DFT results

ordered InTe0.5Se0.5 (P63mc, No. 186), two-dimensional structure, 2 layers thick by rev-vdW-DF2 => m_h* (harmonic average over directions) 1.785 m₀
Cd3ZnTe2Se2 (Cmm2, No. 35) by PBE+D3(BJ) => m_h* (harmonic average over directions) 0.148 m₀
ordered SnS1.5Se0.5 (Pm, No. 6), two-dimensional structure, 2 layers thick by DFT-LDA => m_h* (harmonic average over directions) 0.443 m₀
Rb2KF3 (C2/c, No. 15) by GGA-PBEsol (remark: doubtful) => m_h* (harmonic average over directions) 4.168 m₀